DFT results

[r²SCAN on HSE06 geometries] monoclinic ZrO2, germanium–strontium defect pair (GeZr–SrZr), charge -1, spin 1/2, about C1 symmetry, nucleus: Zr with 7 O at 2.00 to 2.36 Å, 2.15 Å from the atom with the most spin (remark: this charge is never the stable one; the isotropic part is numerically unsure by about 3 MHz; the isotropic part lacks core polarization; in a test radical the isotropic part was over 25% off the all-electron value): isotropic component of the ⁹¹Zr hyperfine tensor = 11.2 MHz